RbNa2Bi (Fm-3m) was studied in DFT (PBEsol), where its V/N equals 32 Å3/atom.
GaPt₂Sc (P4/mmm, No. 123) was studied in PET-OMAD-S (machine-learned potential) (remark: without LO-TO splitting), where its ω_max(Γ) equals 293 cm⁻¹.
CoPd7 (Fm-3m) was studied in PET-OMat-S (machine-learned potential), where its vL (polycrystal) equals 4.492 km/s, its polycrystalline shear wave velocity equals 2.157 km/s and its θD from elastic constants equals 293.6 K.
Within MACE-MPA-0 (machine-learned potential), HgAcO₆I (P312, No. 149) (under biaxial strain of -1.5% in the (0001) plane) is found to have a total energy per atom referenced to zero strain of 4.128 meV atom⁻¹ and a half-trace of the in-plane stress tensor (compression negative) of -2.771 GPa.